[r2SCAN+rVV10] (101)-oriented alpha-cristobalite SiO2 with 4.9 Q3 Si-OH surface sites per nm², band of the bend of OH bonded to Ge (the lower in wavenumber of 2 such; one mode per cell) at the reacting site after the step Ge-O-H* + Hf(NMe2)4 → Ge-O-Hf(NMe2)3* + HNMe2 (earlier: GeCl4 binds at O-H and loses Cl as HCl, then H2O replaces the grafted group's Cl with OH, releasing HCl (three times)), 1.6 nm² cell (remark: not checked against measurements; the product may have lower forms): infrared intensity (per cell, field normal to the surface) = 12 km/mol
[r2SCAN+rVV10] adsorbate-free Si(001)-(2x1), band of the antisymmetric stretch of H bonded to two Si (one mode per cell) at the reacting site after the step Si2H6(g) → Si2H5* + H* (at the two atoms of one dimer (bare Si and bare Si)), 2.4 nm² cell (remark: not checked against measurements; the product may have lower forms): infrared intensity (per cell, field normal to the surface) = 100 km/mol